## SnZr4Se10, sheet
GFN1-xTB (tight binding) results
calculated widest gap near the Fermi level: 0.409 eV
calculated gap between filled and empty levels: 0.409 eV

## LiBaP (space group P-6m2)
WC results
volume: 24.8 Å³/atom

## PdGeSe (space group Pca21)
DFT-PBEsol results
energy of formation: -0.46 eV/atom

## Ta3C2 (space group R-3m), (11-20) surface, 9.4 Å film
DFT-HSE06 results
density of states within about 0.2 eV of the Fermi level: 0.441 states/eV per atom

## cubic AgPt4Ca (space group F-43m, No. 216)
DFT-PBEsol results
density of states within about 0.4 eV of the Fermi level: 0.540 states/eV per atom

## monoclinic ZnMgO2 (space group P2/m, No. 10), N-on-O substitution (N_O) (next to 4 Mg and 2 Zn), 1 in 16
DFT (LDA) results
net spin moment of the cell: 0.998 μB
largest spin moment on one atom: 0.543 μB

## monoclinic CuLa2Si2 (space group C2/m, No. 12)
DFT-r2SCAN results
shortest distance between two atoms: 2.394 Å

## rhombohedral CuIrBa2 (space group R3m, No. 160), neutral Ir monovacancy (V_Ir), 28-atom cell
DFT-r2SCAN results
mean outward shift of the defect site's first shell of neighbours: 0.164 Å
largest shift of a host atom: 0.165 Å